Calculated properties

Compound	Case	Theory	Remark	Increase in s-electron count within the atomic sphere relative to the same atom without the defect
In-Ga-Zn oxide (amorphous, 3:1:1 metal atomic ratio)	In atom (with a share of the trapped electrons; neighbours O at 2.11, 2.16, 2.20 and 2.21 Å; nearest metal In at 2.71 Å; 2.74 Å from the defect) at interstitial H (charge -1; as a hydroxyl; nearest metals Zn at 2.4 Å, Zn at 2.7 Å, In at 2.7 Å, In at 2.9 Å and In at 2.9 Å)	r²SCAN	a learned potential made the glass; metals trap two of the electrons, and in HSE06 such forms are almost never as stable as charge +1; includes a lasting rearrangement of the glass	0.09
In-Ga-Zn oxide (amorphous, 1:2:1 metal atomic ratio)	In atom (with a share of the trapped electrons; neighbours O at 2.13, 2.16, 2.16 and 2.58 Å; nearest metal Zn at 2.59 Å; 2.55 Å from the defect) at an O vacancy holding one H (charge -1; as H on metal; the missing O was bonded to 1 In, 1 Ga and 1 Zn; nearest metals Ga at 1.8 Å, Zn at 2.1 Å, In at 2.6 Å, Zn at 3.0 Å and Ga at 3.2 Å)	r²SCAN	a learned potential made the glass; it may ionize in a larger cell; metals trap two of the electrons, and in HSE06 such forms are almost never as stable as charge +1	0.18
amorphous Ga-Zn mixed oxide with a molar Ga-to-Zn ratio of 1:1	Zn atom (with a share of the trapped electrons; neighbours O at 1.90 and 2.09 Å; nearest metal Zn at 2.62 Å; 1.56 Å from the defect) at an O vacancy (charge 0; the missing O was bonded to 1 Ga and 3 Zn; nearest metals Zn at 1.6 Å, Zn at 1.6 Å, Zn at 1.9 Å, Ga at 2.2 Å and Ga at 3.2 Å)	r²SCAN	a learned potential made the glass	0.06
In-Ga-Zn oxide (amorphous, 3:2:1 metal atomic ratio)	In atom (with a share of the trapped electrons; neighbours O at 2.04, 2.08, 2.18 and 2.24 Å; H at 2.27 Å; nearest metal In at 2.97 Å; 2.27 Å from the defect) at an O vacancy holding one H (charge -1; as H on metal; the missing O was bonded to 1 In, 2 Ga and 1 Zn; nearest metals Ga at 1.8 Å, Ga at 2.2 Å, In at 2.5 Å, Ga at 3.0 Å and Zn at 3.2 Å)	r²SCAN	a learned potential made the glass; it may ionize in a larger cell; metals trap two of the electrons, and in HSE06 such forms are almost never as stable as charge +1; includes a lasting rearrangement of the glass	0.07